{"formula": "Au2P3", "sg": "C2/m, #12", "xc": "DFT-PBEsol", "average distance from Au to its 2 nearest neighbors [Å]": 2.344}